{"formula": "HfO₂ in the polar orthorhombic Pca2_1 structure with Al replacing 6.25% and Si replacing 3.12% of the cations, charge-balanced by vacancies on 1.56% of the O sites", "case": "no applied stress, one quasirandom Hf₂₉Al₂SiO₆₃ supercell, single-domain homogeneous reversal by way of the T phase (P4_2/nmc)", "xc": "HSE06 on r²SCAN+rVV10 geometries", "remark": "the tetragonal structure is distorted", "calculated band gap (at the transition state) [eV]": 5.27}
{"formula": "Gd-substituted Pbca ZrO₂ (antipolar orthorhombic), Gd/(all cations) = 6.25%, compensating O vacancy site fraction = 1.56%", "case": "-2% biaxial strain relative to the polar phase's (111) plane, lowest-energy orientation for this phase, one Zr₃₀Gd₂O₆₃ SQS cell", "xc": "HSE06 on r²SCAN+rVV10 geometries", "remark": "not checked against measurements; 4f levels left out", "calculated band gap (counting any defect levels) [eV]": 4.78}
{"formula": "rock salt Zn0.67Mg0.33O with Sr on 8.33% of the cation sites", "case": "stress-free, one quasi-random Zn28Mg16Sr4O48 cell", "xc": "HSE06 on r²SCAN+rVV10 geometries", "remark": "this method missed its lab check", "calculated band gap (counting any defect levels) [eV]": 3.53}
{"formula": "two-layer heterojunction with GaS above and polar α-In₂Se₃ below", "case": "2×2/√3×√3 stacking, 30° rotation, mismatch taken up by the polar layer, its sixfold-coordinated side facing GaS and its dipole pointing away", "xc": "HSE06 on r²SCAN+rVV10 geometries", "remark": "not checked against measurements", "calculated band gap [eV]": 1.17}
{"formula": "anatase-phase TiO₂ in which zirconium replaces 1 of the titanium atoms in 8 formula units", "case": "biaxially strained (101) film, ε = +2%, space group P1", "xc": "LDA", "remark": "not checked against measurements", "calculated band gap [eV]": 2.16}
{"formula": "wurtzite AlN with Be on 4.17% of the cation sites and Si on 4.17% of the cation sites", "case": "stress-free, one quasi-random Al44Be2Si2N48 cell", "xc": "HSE06", "remark": "this method missed its lab check", "calculated band gap (counting any defect levels) [eV]": 5.52}
{"formula": "noncentrosymmetric orthorhombic Pca2₁ polymorph of ZrO₂", "case": "epitaxially strained to the (001) plane of the polar phase at 0% biaxial strain, in its own lowest-energy orientation", "xc": "LDA", "remark": "not checked against measurements", "calculated band gap [eV]": 3.90}
{"formula": "tetragonal P42/nmc Hf₀.₅Zr₀.₅O₂ with Cd substituting 9.38% of the cation sites and charge-compensating vacancies on 4.69% of the O sites", "case": "zero stress, one Zr₁₅Hf₁₄Cd₃O₆₁ special quasirandom structure (SQS)", "xc": "HSE06", "remark": "not checked against measurements; the tetragonal cell is distorted, and is tetragonal only on average", "calculated band gap (counting any defect levels) [eV]": 4.87}
{"formula": "La-doped monoclinic HfO₂ (P21/c) with La on 6.25% of cation sites and charge-compensating vacancies on 1.56% of O sites", "case": "-1% biaxial strain relative to the polar phase's (001) plane, lowest-energy orientation for this phase, one Hf₃₀La₂O₆₃ SQS cell", "xc": "HSE06 on r²SCAN+rVV10 geometries", "remark": "not checked against measurements", "calculated band gap (counting any defect levels) [eV]": 5.19}
{"formula": "wurtzite Al0.75Sc0.25N with Ca on 4.17% of the cation sites and Zr on 4.17% of the cation sites", "case": "stress-free, one quasi-random Al32Sc12Zr2Ca2N48 cell, lowest unconstrained path found for polarization reversal in 48 formula units", "xc": "HSE06 on r²SCAN+rVV10 geometries", "calculated band gap (at the transition state) [eV]": 3.78}
{"formula": "HfO₂ (polar orthorhombic Pca2₁) doped with Er on 6.25% of the cation sublattice and charge-balanced by vacancies on 1.56% of O sites", "case": "(001) film, 0% epitaxial strain, one Hf₃₀Er₂O₆₃ SQS supercell", "xc": "LDA", "remark": "not checked against measurements; 4f levels left out", "calculated band gap (counting any defect levels) [eV]": 3.37}
{"formula": "wurtzite Al₀.₇₅Sc₀.₂₅N with Hf on 4.17% of the cation sites and C on 4.17% of the anion sites", "case": "zero stress, one Al₃₄Sc₁₂Hf₂C₂N₄₆ special quasirandom structure (SQS)", "xc": "PBEsol", "remark": "the same calculation in HSE06 missed its lab check", "calculated band gap (counting any defect levels) [eV]": 2.68}
{"formula": "Hf₀.₅Zr₀.₅O₂ (polar orthorhombic Pca2₁) doped with Y on 6.25% of the cation sublattice and charge-balanced by vacancies on 1.56% of O sites", "case": "0% biaxial strain relative to the polar phase's (111) plane, lowest-energy orientation for this phase, one Hf₁₅Zr₁₅Y₂O₆₃ SQS cell", "xc": "r2SCAN", "remark": "not checked against measurements", "calculated band gap (counting any defect levels) [eV]": 3.86}
{"formula": "monoclinic (P21/c) Hf0.5Zr0.5O2 with Sb on 12.5% of the cation sites and compensating vacancies on 3.12% of the O sites", "case": "stress-free, one quasi-random Hf14Zr14Sb4O62 cell", "xc": "HSE06 on r²SCAN+rVV10 geometries", "remark": "not checked against measurements", "calculated band gap (counting any defect levels) [eV]": 3.05}
{"formula": "Ca-substituted Pbca HfO₂ (antipolar orthorhombic), Ca/(all cations) = 3.12%, compensating O vacancy site fraction = 1.56%", "case": "0% biaxial strain relative to the polar phase's (001) plane, lowest-energy orientation for this phase, one Hf₃₁CaO₆₃ SQS cell", "xc": "HSE06 on r²SCAN+rVV10 geometries", "remark": "not checked against measurements", "calculated band gap (counting any defect levels) [eV]": 5.45}
{"formula": "HfO₂ (polar orthorhombic Pca2₁) doped with Al on 6.25% of the cation sublattice and charge-balanced by vacancies on 1.56% of O sites", "case": "(111) film, -1% epitaxial strain, one Hf₃₀Al₂O₆₃ SQS supercell", "xc": "r2SCAN", "remark": "not checked against measurements", "calculated band gap (counting any defect levels) [eV]": 4.38}
{"formula": "Ti-alloyed polar Pca2₁ HfO₂ with Ti on 6.25% of cation sites", "case": "+3% biaxial strain relative to the polar phase's (001) plane, lowest-energy orientation for this phase, one Hf₃₀Ti₂O₆₄ SQS cell", "xc": "HSE06 on r²SCAN+rVV10 geometries", "remark": "not checked against measurements", "calculated band gap (counting any defect levels) [eV]": 4.79}
{"formula": "(101̄0)-plane 180° domain wall of wz-CdSe", "case": "zigzag inversion domain wall, IDB* model", "xc": "r²SCAN+rVV10", "remark": "not checked against measurements; small changes of the gap are unreliable", "calculated band gap (of a single domain, on the supercell's k-mesh) [eV]": 1.09, "calculated band gap (with the walls, on the supercell's k-mesh) [eV]": 1.12, "valence band edge relative to a single domain's [eV]": 0.00, "conduction band edge relative to a single domain's [eV]": 0.03}
{"formula": "parallel-stacked bilayer WSe₂ in AbA BcB registry", "case": "at 8 GPa vertical pressure, sites listed from the bottom up, capitals for anions", "xc": "optB86b-vdW", "remark": "not checked against measurements", "calculated band gap [eV]": 0.94}
{"formula": "anatase-type TiO₂", "case": "epitaxial (001) film, 0% in-plane biaxial strain, I41/amd symmetry", "xc": "HSE06 on r²SCAN+rVV10 geometries", "remark": "not checked against measurements", "calculated band gap [eV]": 3.69}
{"formula": "SrTiO₃ perovskite with 2 Al on Ti sites and 1 oxygen vacancy per 4 f.u.", "case": "most stable configuration found, cell and ions fully relaxed, P4/mmm symmetry", "xc": "HSE06 on r²SCAN+rVV10 geometries", "remark": "not checked against measurements", "calculated band gap [eV]": 3.73}
{"formula": "(Zn, Si)-codoped w-AlN with Zn on 8.33% and Si on 8.33% of cation sites", "case": "(0001) thin film, in-plane biaxial strain +3%, one Al₄₀Zn₄Si₄N₄₈ quasirandom supercell, homogeneous ferroelectric switching along the path through the planar h-BN-like configuration", "xc": "HSE06 on r²SCAN+rVV10 geometries", "calculated band gap (at the transition state) [eV]": 4.42}
{"formula": "polar orthorhombic (Pca21) Hf0.5Zr0.5O2 with Gd on 6.25% of the cation sites and compensating vacancies on 1.56% of the O sites", "case": "(111) film at +2% biaxial strain, one quasi-random Hf15Zr15Gd2O63 cell, uniform polarization reversal through the tetragonal structure", "xc": "HSE06 on r²SCAN+rVV10 geometries", "remark": "the tetragonal structure is distorted; 4f levels left out", "calculated band gap (at the transition state) [eV]": 5.17}
{"formula": "co-substituted antipolar Pbca-Hf₀.₅Zr₀.₅O₂ with Ga at a cation fraction of 6.25% and F at an anion fraction of 3.12%", "case": "zero stress, one Hf₁₅Zr₁₅Ga₂O₆₂F₂ special quasirandom structure (SQS)", "xc": "LDA", "remark": "not checked against measurements", "calculated band gap (counting any defect levels) [eV]": 3.76}